Within r²SCAN, Y5O7 [C2/m] (+4.5% uniaxial strain along [010], other dimensions held) is found to have a density of states within about 0.4 eV of the Fermi energy of 0.168 states/eV per atom, a strain-induced change in total energy of 23.07 meV/atom and an applied uniaxial stress (σ > 0 for tension) of 11.45 GPa.

MoO3Sr [No. 74] ((001)-plane biaxial strain: -1.6%) was studied in HSE03, where its density of states within about 0.4 eV of the Fermi energy equals 0.318 states/eV per atom, its strain-induced change in total energy equals 6.591 meV/atom and its average in-plane normal stress (+ tensile, − compressive) equals -5.334 GPa.